{"compound": "MgMnPd2", "space_group": "No. 123", "method": "r²SCAN", "states at the Fermi level [per eV per atom]": 0.28}